First-principles data

SnPtS₂Se₂ (C2/m), two-dimensional structure, 1 layer
functional: r2SCAN+rVV10+SOC
electron effective mass m*: 0.53 mₑ

Sn₂PtSSe₅ (Cm)
functional: rev-vdW-DF2
electron effective mass m*: 0.50 mₑ

berndtite (tin disulfide) (P-3m1)
functional: PBEsol+D3(BJ)
electron effective mass m*: 0.32 mₑ

ZnGeHfSnO6 (R3)
functional: r2SCAN
electron effective mass m*: 0.62 mₑ

Na10In2Se7S (Pm)
functional: vdW-DF-cx
electron effective mass m*: 0.24 mₑ

Mo2WSe3Te3 (Cm)
functional: LDA
remark: doubtful
electron effective mass m*: 0.56 mₑ

lanthanum scandate (R-3c)
functional: optB88-vdW
remark: doubtful
electron effective mass m*: 1.23 mₑ

Sn₃SSe₅, two-dimensional structure
functional: r2SCAN+SOC
remark: doubtful
electron effective mass m*: 0.34 mₑ

Sc₂In₃AlN₆ (C2/m)
functional: PBEsol
electron effective mass m*: 0.22 mₑ

Ag3TaSe4 (P-43m)
functional: PBE
electron effective mass m*: 0.51 mₑ

BiInS3 (Cm)
functional: PBE+D3(BJ)
electron effective mass m*: 0.75 mₑ

thallium arsenic selenide (R3m)
functional: PBEsol
remark: doubtful: the gap is so narrow that the bands may be inverted
electron effective mass m*: 0.21 mₑ

HfPtSSe₃ (Cm), two-dimensional structure, 2 layers
functional: PBEsol
electron effective mass m*: 0.40 mₑ

Cu₂Bi₂Al₂S₃Cl₈ (P6₃/m), two-dimensional structure, 2 layers
functional: PBE+D3(BJ)
electron effective mass m*: 0.50 mₑ

Y3BiO4S2 (Amm2)
functional: PBE
electron effective mass m*: 1.05 mₑ

Mg₂ZnSi₃N₆ (P31m)
functional: PBE
electron effective mass m*: 0.27 mₑ

Hf5SiN8 (R-3m)
functional: PBEsol
electron effective mass m*: 0.33 mₑ

CaMg₂AsN (C2/m)
functional: LDA
electron effective mass m*: 0.18 mₑ

K₂SeS₂ (Cmc2₁)
functional: PBEsol
electron effective mass m*: 0.59 mₑ

ordered MgHf₀.₅Zr₀.₅O₃ (R3)
functional: LDA
electron effective mass m*: 2.17 mₑ

CdZn₅S₄Te₂ (Cm)
functional: PBEsol
electron effective mass m*: 0.12 mₑ

ordered Ba₀.₅Sr₀.₅Hf₀.₅Ti₀.₅O₃ (Cm)
functional: PBE
electron effective mass m*: 0.67 mₑ

Cu6Br5Cl (P31m)
functional: GFN1-xTB (tight binding)
electron effective mass m*: 0.33 mₑ

ordered Mo₀.₂₅W₀.₇₅Se₁.₅Te₀.₅, two-dimensional structure
functional: GLLB-SC
electron effective mass m*: 0.40 mₑ